{"compound": "gas-phase dissociative electron attachment e⁻ + GaMe2Br → GaMeBr + CH3⁻", "method": "B2GP-PLYP-D3(BJ)//ωB97X-D3(BJ)", "remark": "not checked against measurements", "thermodynamic threshold (T = 0 K) [eV]": 3.17}
{"compound": "electron-impact production of Cl⁺ from gaseous GaCl with neutral Ga and 2 free electrons in the final state", "method": "B2GP-PLYP-D3(BJ)//ωB97X-D3(BJ)", "remark": "not checked against measurements", "thermodynamic threshold (T = 0 K) [eV]": 17.63}
{"compound": "gas-phase dissociative ionization e⁻ + MoCl4(OEt) → MoCl4⁺ + OEt + 2 e⁻", "method": "r2SCAN-D4//ωB97X-D3(BJ)", "remark": "not checked against measurements; a structure keeps a stray imaginary mode", "thermodynamic threshold (T = 0 K) [eV]": 10.93}
{"compound": "the gas-phase dissociative ionization e⁻ + InPhCl2 → InCl2 + Ph⁺ + 2 e⁻", "method": "PBE0-D3(BJ)//ωB97X-D3(BJ)", "remark": "not checked against measurements", "thermodynamic threshold (T = 0 K) [eV]": 11.22}